Simulation summary

orthorhombic PtCuSb(001) (space group Cmce), 12.9 Å film
functional: r²SCAN
density of states N(E) averaged over approximately EF ± 0.2 eV: 0.487 states/eV per atom

monoclinic Ni₆Pt₄CoFe₃ (space group Pm)
functional: HSE
calculated band-gap energy: 0.00 eV